Relaxed structures from a DFT study of a recoiling Ga atom in GaN (P63mc); wurtzite structure, bonded to 4 N, 192-atom cell at 0 K, 52° from pointing at a bonded neighbour, on a line that passes 1.1 Å from the Ga atom 4.4 Å ahead

They can include metastable forms, forms that only their symmetry keeps from distorting, and reference structures, such as a clean host or a free molecule. Many lattices were held, and may come from another functional. Learned potentials proposed many of the starting structures, and made any amorphous part.

A supercell after a recoil (96 Ga and 96 N atoms), relaxed in r2SCAN:
192
Lattice="4.7818 8.2823 -10.3832 -4.7818 -8.2823 -10.3832 -4.7818 13.8038 0" pbc="T T T"
N 0.078 1.9 -18.919
N -1.528 4.656 -18.904
N -3.115 7.397 -18.91
N -4.703 10.172 -18.892
N -3.117 12.948 -18.899
Ga -1.521 1.025 -18.337
Ga -3.111 3.757 -18.272
Ga 0.112 3.765 -18.304
Ga -1.508 6.48 -18.261
Ga -3.077 9.23 -18.329
Ga -4.706 12.031 -18.318
N -1.527 1.064 -16.361
N -3.027 9.206 -16.36
N 0.055 3.73 -16.291
N -3.129 3.751 -16.308
N -4.713 6.505 -16.309
N -1.516 6.484 -16.298
N -6.299 9.28 -16.3
N -4.714 12.013 -16.318
N -1.526 12.018 -16.309
N -3.122 14.776 -16.299
Ga -4.561 10.11 -15.855
Ga -1.508 -0.713 -15.845
Ga -3.139 1.927 -15.671
Ga 0.09 1.928 -15.666
Ga -1.514 4.643 -15.667
Ga -4.716 4.659 -15.665
Ga 1.679 4.662 -15.743
Ga -6.305 7.397 -15.665
Ga -3.101 7.376 -15.668
Ga 0.08 7.413 -15.664
Ga -1.475 10.186 -15.672
Ga -3.091 12.955 -15.67
Ga -6.314 11.083 -14.417
N -3.075 -3.611 -13.768
N -1.489 -0.926 -13.766
N -4.737 10.225 -13.773
N -4.76 -0.851 -13.733
N -3.121 1.872 -13.718
N 0.063 1.878 -13.707
N -4.716 4.64 -13.712
N -1.539 4.657 -13.703
N 1.659 4.656 -13.735
N -6.321 7.353 -13.731
N -3.143 7.422 -13.716
N 0.055 7.423 -13.703
N -1.535 10.181 -13.719
N 1.667 10.186 -13.712
N 0.09 12.942 -13.718
N -3.053 12.97 -13.716
N -1.518 15.706 -13.707
Ga -6.322 3.735 -13.067
Ga -3.124 3.729 -13.064
Ga 0.071 3.751 -13.086
Ga -1.532 6.5 -13.069
Ga 1.653 6.492 -13.084
Ga -3.092 9.236 -13.051
Ga 0.078 9.259 -13.068
Ga -1.474 12.016 -13.06
Ga -3.098 14.815 -13.062
Ga 0.066 14.784 -13.066
Ga -1.533 17.552 -13.084
Ga -4.736 0.986 -13.05
Ga -1.531 1.001 -13.048
Ga -4.717 6.467 -13.044
Ga -3.311 -1.736 -12.869
Ga -6.352 9.05 -12.872
Ga -4.539 12.114 -12.935
N -4.824 -4.611 -11.192
N -6.306 -1.781 -11.119
N -3.13 -1.647 -11.081
N -4.736 0.993 -11.111
N -1.497 0.965 -11.125
N -6.314 3.741 -11.116
N -3.113 3.709 -11.118
N 0.072 3.732 -11.122
N -7.895 6.488 -11.123
N -4.699 6.454 -11.107
N -1.53 6.497 -11.117
N 1.655 6.486 -11.115
N -6.17 9.162 -11.086
N 3.26 9.235 -11.106
N -3.088 9.267 -11.123
N 0.083 9.262 -11.117
N -4.681 12.021 -11.066
N -1.517 12.021 -11.112
N 1.651 12.035 -11.114
N -3.105 14.774 -11.112
N 0.067 14.778 -11.114
N -1.528 17.536 -11.112
N 0.068 20.294 -11.103
Ga -4.683 -6.328 -10.497
Ga -6.24 -3.636 -10.485
Ga -1.55 -0.909 -10.455
Ga -6.311 1.905 -10.484
Ga -3.115 1.862 -10.488
Ga 0.079 1.887 -10.492
Ga -4.703 4.637 -10.478
Ga -7.899 4.671 -10.48
Ga -1.531 4.651 -10.498
Ga 1.659 4.651 -10.491
Ga -3.135 7.417 -10.481
Ga 0.064 7.422 -10.491
Ga 3.249 7.417 -10.492
Ga -4.735 10.149 -10.454
Ga -1.506 10.18 -10.471
Ga 1.687 10.196 -10.495
Ga 0.084 12.938 -10.471
Ga -1.515 15.696 -10.477
Ga 1.674 15.678 -10.483
Ga 0.069 18.454 -10.487
Ga -4.701 -0.878 -10.437
Ga -6.308 7.417 -10.444
Ga -3.087 12.944 -10.438
N -4.723 -0.855 -8.492
N -1.516 -0.868 -8.512
N -6.296 1.907 -8.527
N -3.117 1.885 -8.532
N 0.064 1.877 -8.539
N -4.715 4.652 -8.521
N -1.541 4.66 -8.544
N 1.651 4.652 -8.513
N -6.299 7.399 -8.497
N -3.121 7.419 -8.525
N 0.066 7.421 -8.524
N 3.25 7.424 -8.512
N -4.697 10.175 -8.509
N -1.526 10.181 -8.516
N 1.649 10.194 -8.534
N -3.115 12.938 -8.499
N 0.061 12.945 -8.513
N -1.528 15.704 -8.514
N -3.113 -3.624 -8.341
Ga 0.031 3.712 -7.953
Ga -3.118 -1.83 -7.909
Ga -4.709 0.967 -7.88
Ga -1.538 0.951 -7.892
Ga -6.307 3.744 -7.888
Ga -3.131 3.722 -7.906
Ga -7.903 6.523 -7.882
Ga -4.714 6.5 -7.878
Ga -1.535 6.502 -7.9
Ga 1.652 6.504 -7.92
Ga -6.341 9.278 -7.918
Ga -3.127 9.258 -7.879
Ga 0.066 9.269 -7.893
Ga -4.728 12.003 -7.877
Ga -1.524 12.02 -7.868
Ga -3.125 14.776 -7.882
Ga 0.071 14.781 -7.883
Ga -1.526 17.542 -7.916
N -0.013 3.683 -5.991
N -3.118 -1.757 -5.904
N -4.695 0.979 -5.92
N -1.528 0.962 -5.936
N -3.129 3.727 -5.948
N -4.704 6.485 -5.92
N -1.518 6.495 -5.945
N 1.683 6.485 -5.919
N -6.275 9.237 -5.909
N -3.109 9.25 -5.92
N 0.075 9.257 -5.93
N -4.715 12.013 -5.916
N -1.525 12.018 -5.915
N -3.113 14.781 -5.932
Ga 1.523 4.571 -5.462
Ga -1.534 -0.874 -5.276
Ga -3.1 1.895 -5.287
Ga 0.055 1.851 -5.301
Ga -4.7 4.655 -5.289
Ga -1.563 4.661 -5.307
Ga -6.294 7.42 -5.286
Ga -3.119 7.414 -5.284
Ga 0.05 7.428 -5.286
Ga -4.713 10.166 -5.28
Ga -1.532 10.177 -5.281
Ga -3.129 12.927 -5.286
N 0.075 1.886 -3.366
N -1.517 4.67 -3.372
N -1.529 -0.86 -3.315
N -3.129 7.417 -3.33
N -4.713 10.175 -3.318
N -1.534 10.178 -3.327
N -3.134 12.919 -3.332
Ga -1.524 0.982 -2.668
Ga -3.099 3.746 -2.673
Ga -1.554 6.492 -2.676
Ga -3.128 9.254 -2.684
Ga -4.729 12.008 -2.684
Ga -3.151 14.741 -2.682
Ga 0.007 3.695 -2.641
N -3.123 9.249 -0.724
